Simulation summary

Compound	Case	Theory	Remark	Harmonic vibrational wavenumber ν̃ [cm⁻¹]	Vibrational wavenumber in the harmonic approximation with hydrogen exchanged for deuterium [cm⁻¹]
otherwise hydrogen-terminated Si(111) surface	band of the umbrella of GeH3 bonded to Si (one mode per cell) at the reacting site after the step GeH4(g) → GeH3* + H* (at two neighbouring top atoms (bare Si and bare Si)), cell area 1.2 nm²	r²SCAN+rVV10	the product may have lower forms	776	557